shorted capacitor of wurtzite Al0.67Sc0.33N (0001) on Mo(110) and under Ti-ended TiN(111), 8 cation planes thick, ordered alloy with zigzag chains of the rarer cation, bcc Mo and rock-salt TiN strained to fit the film, abrupt single-domain model, polarized away from the top interface, planes counted from the interface that the polarization points away from / r2SCAN+rVV10 (remark: not checked against measurements; the top electrode is strained by up to 5.6%) / layer-averaged cation Bader charge (cation layer 7): 2.22 e / layer-averaged cation Bader charge (cation layer 8): 2.03 e
slab of Pca2_1 Hf0.5Zr0.5O2(001) in contact on both sides with the Si face of short-circuited CoSi2(001) electrodes, 8 cation planes thick, ordered alloy, fluorite-type CoSi2 strained to fit the film, abrupt single-domain model, polarization counted from cubic fluorite, with 1/2 O removed and 1/2 F added for each outermost cation at its top interface, polarized away from the top interface, planes counted from the interface that the polarization points away from / r2SCAN+rVV10 (remark: not checked against measurements; the electrode is strained by up to 5.1%) / layer-averaged cation Bader charge (cation layer 7): 2.66 e / layer-averaged cation Bader charge (cation layer 8): 2.29 e
a shorted capacitor of polar (Pca21) ZrO2 (001) between O-ended RuO2(100) electrodes, 8 cation planes thick, rutile RuO2 strained to fit the film, abrupt single-domain model, polarization counted from cubic fluorite, polarized from bottom to top, with one O moved from the film's outermost layer into the electrode at the top interface, one per 80 Å², neutral cell, planes counted from the interface that the polarization points away from / r2SCAN+rVV10 (remark: not checked against measurements; an electrode reconstructed; the film's middle turned into the tetragonal phase) / layer-averaged cation Bader charge (cation layer 7): 2.68 e / layer-averaged cation Bader charge (cation layer 8): 2.63 e
metal–ferroelectric–metal stack (P4mm PbTiO3 (001) film, VN (001) electrodes, short-circuited), 16 cation planes thick, ending in TiO2 below and PbO above, rock-salt VN strained to fit the film, abrupt single-domain model, polarized toward the top interface, planes counted from the interface that the polarization points away from / r2SCAN+rVV10 (remark: not checked against measurements; the electrode is strained by up to 5.3%) / layer-averaged cation Bader charge (cation layer 7): 2.29 e / layer-averaged cation Bader charge (cation layer 8): 1.43 e / layer-averaged cation Bader charge (cation layer 9): 2.29 e / layer-averaged cation Bader charge (cation layer 10): 1.43 e / layer-averaged cation Bader charge (cation layer 11): 2.29 e / layer-averaged cation Bader charge (cation layer 12): 1.43 e
RuAl(110)/Pca2_1-Hf0.5Zr0.5O2(001)/RuAl(110) heterostructure under short-circuit boundary conditions, 8 cation planes thick, ordered alloy, CsCl-type RuAl strained to fit the film, abrupt single-domain model, polarization counted from cubic fluorite, with 1/2 O added and 1/2 H added for each outermost cation at its top interface, polarized toward the top interface, planes counted from the interface that the polarization points away from / r2SCAN+rVV10 (remark: not checked against measurements) / layer-averaged cation Bader charge (cation layer 7): 2.66 e / layer-averaged cation Bader charge (cation layer 8): 2.55 e
MFM capacitor at V = 0 (film: Pca21 Hf0.5Zr0.5O2 (001), both electrodes: W (110)), 8 cation planes thick, ordered alloy, bcc W strained to fit the film, abrupt single-domain model, polarization counted from cubic fluorite, with Nb in place of the metal of the electrode's first plane at its top interface, polarized away from the top interface, planes counted from the interface that the polarization points away from / r2SCAN+rVV10 (remark: not checked against measurements) / layer-averaged cation Bader charge (cation layer 7): 2.66 e / layer-averaged cation Bader charge (cation layer 8): 2.27 e
a shorted capacitor of polar (Pca21) ZrO2 (001) between W(110) electrodes, 8 cation planes thick, bcc W strained to fit the film, abrupt single-domain model, polarization counted from cubic fluorite, with 1/2 O removed and 1/2 N added for each outermost cation at its top interface, polarized toward the top interface, planes counted from the interface that the polarization points away from / r2SCAN+rVV10 (remark: not checked against measurements) / layer-averaged cation Bader charge (cation layer 7): 2.67 e / layer-averaged cation Bader charge (cation layer 8): 2.26 e
wurtzite Ga0.67Sc0.33N(0001) film sandwiched between Al-terminated RhAl(001) electrodes under short-circuit conditions, 8 cation planes thick, ordered alloy with zigzag chains of the rarer cation, CsCl-type RhAl strained to fit the film, abrupt single-domain model, planes counted from the interface that the polarization points away from / r2SCAN+rVV10 (remark: not checked against measurements) / layer-averaged cation Bader charge (cation layer 7): 1.69 e / layer-averaged cation Bader charge (cation layer 8): 1.15 e